First-principles data

* cadmium diarsenide (CdAs$_{2}$) in I4$_{1}$22, No. 98: DFT (r2SCAN) lattice parameter a 8.059 Å, lattice parameter c 4.713 Å; vs measured: a = 7.95, c = 4.67 Å (powder, X-ray diffraction)
* K$_{4}$ZnAsP in R3m, No. 160: DFT (r2SCAN) lattice parameter a 5.685 Å, lattice parameter c 26.48 Å
* Sr$_{3}$Sn$_{2}$O$_{7}$ in Cmcm, No. 63, Br incorporated on the O sublattice (site 1 of 4), 1 in 28: DFT (r2SCAN) lattice parameter a 21.14 Å, lattice constant b 5.846 Å, lattice parameter c 5.756 Å, average distance from the dopant site to its 2 nearest neighbors 2.563 Å, relative change in mean atomic volume 4.386 %
* Rh$_{3}$Ga$_{2}$Al$_{2}$ in R$\bar{3}$m, No. 166, Zn incorporated on the Al sublattice, 1 in 8: DFT (r2SCAN) lattice parameter a 4.190 Å, lattice parameter c 20.29 Å, average distance from the dopant site to its 7 nearest neighbors 2.587 Å, relative change in mean atomic volume 0.007 %
* copper trifluoride (CuF$_{3}$) in C2/m, No. 12: HSE06+D3 lattice parameter a 5.023 Å, lattice constant b 8.690 Å, lattice parameter c 4.858 Å, volumetric mass density 4.014 g/cm³, mean nearest-neighbour distance 1.895 Å, interaxial angle β in the conventional cell 109.9 degrees
* Sr$_{5}$Si$_{2}$As in Fmmm, No. 69, Sb incorporated on the As sublattice, 1 in 4: DFT (r2SCAN) lattice parameter a 11.54 Å, lattice constant b 11.55 Å, lattice parameter c 15.42 Å, average distance from the dopant site to its 10 nearest neighbors 3.560 Å, relative change in mean atomic volume 1.419 %
* CrMo$_{2}$CN$_{2}$ in P$\bar{6}$m2, No. 187: DFT (r2SCAN) lattice parameter a 2.837 Å, lattice parameter c 8.181 Å
* magnesium aluminium oxide (MgAl$_{2}$O$_{4}$) in Cmcm, No. 63, Pb incorporated on the Mg sublattice, 1 in 6: hybrid DFT (HSE06) lattice parameter a 2.823 Å, lattice constant b 9.275 Å, lattice parameter c 9.516 Å, average distance from the dopant site to its 6 nearest neighbors 2.358 Å, relative change in mean atomic volume 4.855 %
* TaCaNO2 in I4/mcm, niobium at the tantalum position (NbTa), 1/8 substitution: DFT (r2SCAN) lattice parameter a 5.460 Å, lattice parameter c 8.149 Å, average distance from the dopant site to its 6 nearest neighbors 2.024 Å, relative change in mean atomic volume 0.056 %
* bismuth trioxide (Bi$_{2}$O$_{3}$) in Pbcn, No. 60, Ge incorporated on the Bi sublattice, 6.25% Ge: DFT (r2SCAN) lattice parameter a 11.68 Å, lattice constant b 5.457 Å, lattice parameter c 5.523 Å, average distance from the dopant site to its 5 nearest neighbors 1.870 Å, relative change in mean atomic volume -0.263 %
* CoPt$_{4}$Cu$_{5}$ in P$\bar{1}$, No. 2: DFT (r2SCAN) lattice parameter a 4.468 Å, lattice constant b 5.254 Å, lattice parameter c 6.079 Å, volumetric mass density 14.61 g/cm³, mean nearest-neighbour distance 2.579 Å, shortest interatomic contact 2.567 Å
* copper zinc tin sulphide (Cu$_{2}$ZnSnS$_{4}$) in Pmn2$_{1}$, No. 31, P incorporated on the S sublattice (site 3 of 3), 1 in 16: DFT (r2SCAN) lattice parameter a 7.612 Å, lattice constant b 6.609 Å, lattice parameter c 6.317 Å, average distance from the dopant site to its 4 nearest neighbors 2.300 Å, relative change in mean atomic volume 0.177 %
* TaNb$_{3}$AsP$_{3}$ in C2, No. 5, Se incorporated on the P sublattice (next to 4 Nb and 2 Ta), 8.33% Se: DFT (r2SCAN) lattice parameter a 4.769 Å, lattice constant b 11.54 Å, lattice parameter c 4.768 Å, average distance from the dopant site to its 6 nearest neighbors 2.629 Å, relative change in mean atomic volume 0.649 %
* CaCu$_{6}$Sb$_{4}$ in P3, No. 143: DFT (r2SCAN) lattice parameter a 7.585 Å, lattice parameter c 4.063 Å
* VRu$_{2}$Si in P4/mmm, No. 123, Cr incorporated on the vanadium sublattice, 1 in 8: DFT (r2SCAN) lattice parameter a 4.160 Å, lattice parameter c 2.967 Å, average distance from the dopant site to its 8 nearest neighbors 2.576 Å, relative change in mean atomic volume 0.017 %
* altaite (lead monotelluride), Nb incorporated on the Pb sublattice, 1 in 16: DFT (r2SCAN) lattice parameter a 6.498 Å, average distance from the dopant site to its 6 nearest neighbors 3.046 Å, relative change in mean atomic volume -1.721 %
* tetragonal zircon bismuth orthovanadate, Li incorporated on the vanadium sublattice, 12.5% Li: hybrid DFT (HSE06) lattice parameter a 7.293 Å, lattice parameter c 6.471 Å, average distance from the dopant site to its 4 nearest neighbors 1.951 Å, relative change in mean atomic volume 0.435 %
* Heusler Rh$_{2}$NiSn: DFT (r2SCAN) lattice parameter a 6.140 Å; vs measured: a = 6.136 Å (L2_1 Heusler, 293 K)
* TaMoSe$_{4}$, nanosheet: DFT (r2SCAN) lattice parameter a 3.406 Å, lattice constant b 5.905 Å, vertical distance between the top and bottom atoms 3.322 Å
* EuMg$_{2}$Sb$_{2}$ in P$\bar{3}$m1, No. 164, As incorporated on the Sb sublattice, 16.7% As: DFT-PBEsol lattice parameter a 4.620 Å, lattice parameter c 7.442 Å, average distance from the dopant site to its 7 nearest neighbors 2.912 Å, relative change in mean atomic volume -2.912 %
* Ca$_{4}$IrO$_{6}$ in R$\bar{3}$c, No. 167, Sr incorporated on the Ca sublattice (8-fold site), 1 in 16: DFT (r2SCAN) lattice parameter a 9.376 Å, lattice parameter c 11.17 Å, average distance from the dopant site to its 8 nearest neighbors 2.586 Å, relative change in mean atomic volume 1.190 %
* Nb$_{3}$SiC in Cmcm, No. 63, B incorporated on the C sublattice, 1 in 6: DFT (r2SCAN) lattice parameter a 3.345 Å, lattice constant b 10.40 Å, lattice parameter c 8.323 Å, average distance from the dopant site to its 6 nearest neighbors 2.243 Å, relative change in mean atomic volume 0.596 %
* GeAs$_{2}$Te$_{4}$ in R$\bar{3}$m, No. 166, S incorporated on the Ge sublattice, 1 in 4: r²SCAN+rVV10 lattice parameter a 4.094 Å, lattice parameter c 38.95 Å, average distance from the dopant site to its 6 nearest neighbors 2.942 Å, relative change in mean atomic volume -3.015 %
* IrCo$_{2}$ in P$\bar{3}$m1, No. 164: DFT (r2SCAN) (remark: not the ground state) lattice parameter a 2.623 Å, lattice parameter c 24.65 Å
* Ga$_{4}$NPAs$_{2}$ in I$\bar{4}$2m, No. 121: DFT (r2SCAN) lattice parameter a 5.331 Å, lattice parameter c 10.57 Å, volumetric mass density 5.237 g/cm³, mean nearest-neighbour distance 2.165 Å, mean nearest-neighbor distance d$_{NN}$(Ga) 2.016 Å
* TiRuSi in Pnma, No. 62, Hf incorporated on the Ti sublattice, 1 in 8: DFT (r2SCAN) lattice parameter a 6.166 Å, lattice constant b 3.988 Å, lattice parameter c 7.127 Å, average distance from the dopant site to its 16 nearest neighbors 2.992 Å, relative change in mean atomic volume 1.267 %
* CuGaTi$_{2}$O$_{6}$ in R3, No. 146, Pd incorporated on the Cu sublattice, 1 in 4: DFT (r2SCAN) lattice parameter a 5.090 Å, lattice parameter c 13.78 Å, average distance from the dopant site to its 3 nearest neighbors 2.196 Å, relative change in mean atomic volume 1.287 %
* EuRhAl4Si2 in P4/mmm, Ru substituting for Rh, 1 in 4: DFT-PBEsol lattice parameter a 4.139 Å, lattice parameter c 8.223 Å, average distance from the dopant site to its 8 nearest neighbors 2.480 Å, relative change in mean atomic volume 0.106 %
* Ba2YB2O6Cl in P21/m: DFT (r2SCAN) lattice parameter a 6.435 Å, lattice constant b 5.308 Å, lattice parameter c 11.31 Å
* BeZn$_{2}$Se$_{2}$Te in P3m1, No. 156: DFT (r2SCAN) lattice parameter a 4.006 Å, lattice parameter c 9.789 Å
* TaMo$_{3}$S$_{7}$Te in P3m1, No. 156, Sb incorporated on the S sublattice (site 1 of 7), 1 in 28: r²SCAN+D3(BJ) lattice parameter a 3.243 Å, lattice parameter c 25.36 Å, average distance from the dopant site to its 3 nearest neighbors 2.866 Å, relative change in mean atomic volume 1.316 %
* cubic boron monoarsenide: DFT (r2SCAN) lattice parameter a 4.787 Å, volumetric mass density 5.192 g/cm³, mean nearest-neighbour distance 2.073 Å, shortest interatomic contact 2.073 Å; vs measured: a = 4.777 Å (cubic, 298 K), density = 5.22 g/cm³